First-principles data

At the VASP (PBE) level, the Si(111) surface with 2/3 ML of F and 1/3 ML of N (remark: counted from the hydrogen-terminated face) shows an added surface stress of 5.86 N/m.